At the PBEsol on r2SCAN geometries level, Sc in solid solution in tantalum nitride (space group P-62m, no. 189) (Δμi ≤ 0 and vacancy E_f ≥ 0 as the only bounds on the rich limits, no limits from other compounds) (remark: the same calculation in r2SCAN missed its lab check; may not be converged with the cell's size; this route is in doubt) shows an equilibrium activation energy Q for diffusion via Ta vacancies in the Ta-rich limit, measured from its lowest-energy site of 7.25 eV and a Q (V_Ta mechanism, equilibrium, N-rich, from the most stable site) of 4.56 eV.
According to PBEsol on r2SCAN geometries, V in solid solution in tantalum disilicide (space group P6222, no. 180) (Δμi ≤ 0 and vacancy E_f ≥ 0 as the only bounds on the rich limits, no limits from other compounds) (remark: the same calculation in r2SCAN missed its lab check; this route is in doubt) has an equilibrium activation energy Q for diffusion via Ta vacancies in the Ta-rich limit, measured from its lowest-energy site of 8.80 eV and a Q (V_Ta mechanism, equilibrium, Si-rich, from the most stable site) of 7.06 eV.
At the PBEsol on r2SCAN geometries level, In in solid solution in tantalum hemicarbide (space group P-3m1, no. 164) (Δμi ≤ 0 and vacancy E_f ≥ 0 as the only bounds on the rich limits, no limits from other compounds) (remark: the same calculation in r2SCAN missed its lab check) shows an equilibrium activation energy Q for diffusion via Ta vacancies in the Ta-rich limit, measured from its lowest-energy site of 8.65 eV and a Q (V_Ta mechanism, equilibrium, C-rich, from the most stable site) of 7.65 eV.